[PBE] tetragonal MoCrNi2 (No. 123) (remark: doubtful): density of states within about 0.2 eV of the Fermi energy = 1.276 states/eV per atom, avg. Fermi velocity v_F = 2.763 10⁵ m/s
[Stillinger-Weber (force field)] orthorhombic Zn3STe2 (No. 21), +2.4% biaxial strain parallel to (001): energy relative to the unstrained structure = 8.557 meV per atom, mean in-plane stress σ_∥ (positive = tensile) = 2.154 GPa
[rev-vdW-DF2] WMoSe4 (P-6m2), -3.6% biaxial strain in the (0001) plane: average volume per atom = 19.4 Å^3/atom
[PBEsol] ScYAlN3 (P3m1): elastic modulus C33 = 428.8 GPa, elastic modulus C44 = 124.9 GPa, isotropic Poisson ratio (VRH) = 0.248, longitudinal sound speed in the polycrystalline material = 8.569 km s⁻¹, transverse wave speed c_T in a polycrystalline solid = 4.959 km s⁻¹, Debye temperature from elastic wave velocities = 731.4 K
[PBE] HfZrW2Cr2 (Imm2), +0.8% uniaxial strain along [010]: density of states within about 0.2 eV of the Fermi energy = 0.528 states/eV per atom
[MEAM (force field)] MnFe3 (P4/mmm): energy per atom referenced to the Cmmm structure = 8.06 meV per atom
[PET-MAD-S 1.6 (machine-learned potential)] tetragonal RuNbN2 (No. 123), 6 GPa (remark: without LO-TO splitting): ω_max(Γ) = 440 cm^-1
[r2SCAN] orthorhombic CrB (No. 63): min. optical phonon freq. at Γ (imag. as negative) = 288.8 cm^-1